When gaseous GaF3(PMe3) (name: trifluoro(trimethylphosphine)gallium) is calculated with ωB97M-V without VV10//ωB97X-D3(BJ), the dipole moment is 8.78 D.

When the etch step Cl2(g) → Cl (near the surface, with no covalent bond to it) + Cl (on a further Si), with none of the surface's bonds parted (the first reaction of Cl2 near the Si-Ge back bond of (*Ge)SiCl3; once the site has reacted with 2 Cl2; Ge in place of two of the site's Si neighbours) on Si(100)-(2×1), with one Cl on each dimer atom (1.18 nm² cell) is calculated with transition-state theory on rev-vdW-DF2//r²SCAN+rVV10 (remark: r2SCAN+rVV10 missed its lab check on barriers; a higher saddle may lie on the way; another bond may react more easily; includes the strain of a crowded layer), the log10 of the reaction rate per free site (s⁻¹) from the gas at 1 Torr and 25 °C is -14.1, the log10 of the reaction rate per free site (s⁻¹) from the gas at 1 Torr and 250 °C is -7.0, the log10 of the reaction rate per free site (s⁻¹) from the gas at 1 Torr and 600 °C is -3.1, the log10 of the rate coefficient in s⁻¹ for crossing the activation barrier from the adsorbed state, 25 °C is -7.3 and the log10 of the rate coefficient in s⁻¹ for crossing the activation barrier from the adsorbed state, 250 °C is 0.8.

We ran harmonic transition-state theory on rev-vdW-DF2 on the reaction Ir(EtCp)(cod)* → Ir(cod)* + (EtCp)* on Ir(111) precovered with 5.0 O per nm² (1.61 nm² cell, cod: 1,5-cyclooctadiene) (remark: this method missed its lab check on clean surfaces' barriers; any barrier to entering the layer is left out; the saddle is mainly another motion than the bond's breaking; may be too fast, as any rise to the separated fragments isn't counted) and found that its log10 of the probability of reaction per impinging gas molecule at 300 °C, provided the layer does not block it is -1.6.

We ran r²SCAN+rVV10 on rescaled rev-vdW-DF2 geometries on a single zinc solute atom on a substitutional site 3.7 Å below the (110) surface of copper (remark: the same calculation in rev-vdW-DF2 missed its lab check on pure metals) and found that its Zn_Cu defect formation energy with chemical potentials from solid Zn and solid Cu is -0.24 eV.

When bis(ethylcyclopentadienyl)ruthenium adsorbed on a full inhibitor layer of aniline (bound by aniline → C6H6N* + ½ H2; 1.9 per nm²) on Ru(0001) (clean surface) (10 Pa gas pressure, 1.57 nm² cell) is calculated with transition-state theory on optB88-vdW//r²SCAN+rVV10 (remark: not checked against measurements; with estimated vibrations), the lg θeq for molecular adsorption at 250 °C, with no reactions considered is -4.1.

We ran transition-state theory on rev-vdW-DF2//r²SCAN+rVV10 on HfCl4 adsorbed on a full inhibitor layer of acetic acid (bound by AcOH + NH2* → C2H3O2* + NH3; 4.3 per nm²), less one molecule per cell, on NH2/NH-terminated amorphous Si3N4 (4.3 NH2/nm², 4.3 NH/nm²) (A = 1.16 nm² per cell) (remark: not checked against measurements; one patch of a glass that a learned potential made; the slab has a lower form; with estimated vibrations) and found that its Arrhenius activation energy for molecular desorption (250 °C) is 1.75 eV, its log10 of the molecular desorption rate constant in s⁻¹ at 150 °C is -3.8, its log10 of the molecular desorption rate constant in s⁻¹ at 250 °C is 0.2 and its log10 of the molecular desorption rate constant in s⁻¹ at 350 °C is 2.9.

When the reaction Si-Si + HF → Si-F + H-Si of one molecule with one Si-Si bond in hydrogenated amorphous silicon, with 10% H (modelled as H12Si108) (at one 2.43 Å bond picked for a low product, with the attacked Si bonded to 4 Si, and the leaving Si to 4 Si at angles of 62°, 91° and 119° to the bond) is calculated with PBE0-D3(BJ) on r²SCAN+rVV10 geometries (remark: a learned potential made the glass), the theoretical gamma-point energy gap of the simulation cell before exposure to the molecule is 2.23 eV, the theoretical Eg(Γ) of the cell in the reactant complex is 2.23 eV and the theoretical Γ-point band gap of the product supercell is 2.23 eV.

When a complex of O replacing F and a F-site vacancy in fluorite calcium fluoride (q = 0) is calculated with r2SCAN meta-GGA, the Bader charge on a single F atom at 4.2 Å from the defect centre is -0.85 e and the 2-atom average of the F net atomic charge (Bader) at 5.6 Å from the defect center is -0.84 e.

We ran PBEsol + dilute-defect thermodynamics on HfSi2 [Cmcm] (0.2 at.% excess Si) (remark: the same calculation in r2SCAN missed its lab check on diffusion in compounds; a lower path may exist) and found that its effective diffusion activation energy, Hf vacancy mechanism, c direction, 300 °C, including vacancy formation and migration is 5.46 eV, its effective activation energy for diffusion along c via the Si antisite-vacancy pair at 300 °C (formation + migration) is 4.19 eV, its effective activation energy for divacancy-mediated diffusion along the c axis at 300 °C (formation + migration) is 3.67 eV and its Q_eff (Hf interstitial, ∥ c, 300 °C), formation plus migration is 8.14 eV.

We ran RPBE//rev-vdW-DF2 on SiH adsorbed on Mo(110) precovered with 14.3 Si per nm² (1.12 nm² cell) (remark: the same calculation in rev-vdW-DF2 missed its lab check on clean surfaces; the surface itself rearranges) and found that its formation energy relative to SiH4(g) and H2(g) is 0.05 eV and its ΔΔE_ads vs. clean surface (positive = weaker binding) is 1.25 eV.

We ran PBE0-D3(BJ)/SMD//B3LYP-D4 on silicon–carbon bond cleavage by the F⁻ ion in water for SiC or SiCO modeled as the cluster Si(OH)3-CH2SiH3 (1 further explicit water, etchant at 1 mol/L, associative path) (remark: this method missed its lab check; B3LYP-D4 and ωB97M-V disagree, so the saddle may be misplaced; with so few waters the separated reactants lie too high, so the etchant seems too reactive) and found that its effective activation Gibbs energy at 25 °C (maximum rise above the lowest preceding minimum, reactants included) is 107.7 kJ/mol and its log10(k_Eyring/s⁻¹) per bond at 25 °C with 1 mol/L etchant is -6.1.

We ran r2SCAN meta-GGA on an O atom (bonded to 1 In, 1 Ga and 2 Zn; 3.35 Å from the defect) at an O vacancy holding one H (charge +1; as H on metal; the missing O was bonded to 2 In and 2 Zn; nearest metals In at 1.9 Å, Zn at 2.5 Å, In at 2.6 Å, Zn at 3.0 Å and Zn at 3.4 Å) in amorphous In-Ga-Zn oxide (In:Ga:Zn = 1:1:2) (remark: not checked against measurements; a learned potential made the glass; without the cell's charged background, about 0.2 eV higher per unit of positive charge; with the core hole its sign may differ) and found that its initial-state oxygen 1s core-electron binding energy minus its mean value in the film without defects is -0.03 eV and its initial-state O 1s core-level shift (CLS) from the same atom's binding energy in the pristine structure is -0.20 eV.

We ran RPBE-D3//r²SCAN+rVV10 on aniline adsorbed on fluorinated bixbyite Y2O3(111), with 3.1 bridging F per nm² (coverage 0.52 per nm², intact) (remark: not checked against measurements) and found that its adsorption energy E_ads (negative = exothermic) is -1.59 eV.

When Ru on Ta's site in amorphous Cu50Ta50 (mean over sites) is calculated with r2SCAN meta-GGA (remark: a learned potential made the glass), the Bader effective charge of Ru, positive for electron loss is -1.00 e, the atomic volume of Ru from Bader analysis is 18.5 Å3, the local moment on the Ru atom is 0.0 μ_B and the dNN of Ru is 2.50 Å.

We ran r²SCAN on HSE06 geometries on C replacing O in sapphire (alumina) (charge 0, spin 1, about C2 symmetry, nucleus: O with 4 Al at 1.85 to 1.98 Å, 2.8 Å from the atom with the most spin, mean of 2 alike) and found that its ¹⁷O CQ is 2.24 MHz and its net spin within the atom's Voronoi cell is 0.035 electrons.

We ran DFT (PBEsol) on interstitial He at the 1/2⟨111⟩ screw dislocation in W [Im-3m] (Burgers vector 1/2⟨111⟩, line along ⟨111⟩, one defect per 8.2 Å of line) (remark: the same calculation in r2SCAN missed its lab check) and found that its segregation energy to the dislocation, sign chosen so that positive means attraction is 1.36 eV.